Compound, Space group, Case, Method, Result
MgIr2S6, Cmmm, -, LDA, density of states within about 0.4 eV of the Fermi level 0.759 states/eV per atom
tetragonal FeTa7, "I4/mmm, #139", -, PET-OMat-S (machine-learned potential), volume 17 Å³/atom
monoclinic TiWSSe3, "C2/m, #12", -, GFN1-xTB (tight binding), density of states within about 0.4 eV of the Fermi level 0.768 states/eV per atom
rhombohedral Pd2Co3, "R-3m, #166", no spin, PBEsol, lattice constant a 2.590 Å; lattice constant c 30.86 Å; density 10.82 g/cm³; mean distance to the nearest neighbour 2.488 Å